{"formula": "rhombohedral BiSbTe3", "sg": "No. 160", "case": "free-standing 2D crystal, 1-layer-thick film", "xc": "DFT (LDA)", "valence band maximum below the vacuum level [eV]": 5.3}
{"formula": "B4 ZnO", "case": "(10-10)-oriented surface, thickness t = 8.5 Å", "xc": "PBE0@PBE", "E_vac − E_CBM [eV]": 4.4, "experimental value": "electron affinity 4.6 eV (single crystal, (10-10) face, sputtered and annealed, extrapolated to time zero after annealing, ARUPS)"}
{"formula": "zinc-blende AlAs", "sg": "F-43m", "xc": "DFT-PBE", "G_VRH [GPa]": 39.80, "Hill Young's modulus E_H [GPa]": 99.76, "C11 [GPa]": 103.9, "C12 [GPa]": 49.10, "C44 [GPa]": 51.15, "polycrystalline Poisson's ratio ν (Hill average)": 0.253, "experimental value": "shear modulus 42.4 GPa, Young's modulus 116 GPa, C11 119.9 GPa (zincblende), C12 57.5 GPa (zincblende), C44 57.2 GPa (zinc blende, 300 K), Poisson's ratio 0.26 (zincblende)"}
{"formula": "tetragonal Pb2ZrTiO6", "sg": "No. 123", "xc": "MACE-MPA-0 (machine-learned potential)", "cell volume per atom [Å³ per atom]": 14}
{"formula": "rock-salt SnTe", "sg": "Fm-3m", "case": "(001) surface, 9.6 Å film", "xc": "DFT-PBE", "valence band maximum below the vacuum level [eV]": 4.2}
{"formula": "rhombohedral NaBiF4", "sg": "No. 166", "xc": "SevenNet-0 (machine-learned potential)", "softest optical mode frequency at q = 0 (negative if unstable) [1/cm]": 66.21}
{"formula": "orthorhombic Cd5Se3Te2", "sg": "No. 44", "case": "(100)-oriented surface, thickness t = 4.5 Å", "xc": "DFT-PBE", "average nearest-neighbor distance [Å]": 2.638, "z_max − z_min of the slab's atomic positions [Å]": 3.020, "shortest interatomic distance d_min [Å]": 2.594}
{"formula": "tetragonal TaSiAs", "sg": "No. 129", "case": "(100)-oriented surface, thickness t = 7.0 Å", "xc": "DFT (LDA)", "density of states N(E) averaged over approximately E_F ± 0.2 eV [states/eV per atom]": 0.618}
{"formula": "WVS4", "sg": "P-6m2", "case": "neutral V interstitial, 24-atom cell", "xc": "DFT (LDA)", "spin polarization around the Fermi energy [%]": 3.70, "M_tot per cell [μB]": 1.921, "highest spin magnetic moment among all atomic sites [μB]": 1.857}
{"formula": "triclinic Ta2Nb2As3P", "sg": "No. 1", "xc": "DFT-PBE", "heat of formation [eV atom⁻¹]": -0.7}
{"formula": "HfSnSi2O8", "sg": "I-4m2", "case": "neutral Sn vacancy, 48-atom cell, from the pure elements", "xc": "revPBE", "remark": "doubtful: it includes the strain energy of another functional's geometry", "formation energy [eV]": 10.7}
{"formula": "InAlSb2", "sg": "I-42d", "case": "Si substituting for Sb, 1 in 16", "xc": "SevenNet-0 (machine-learned potential)", "substitution energy [eV]": 0.8}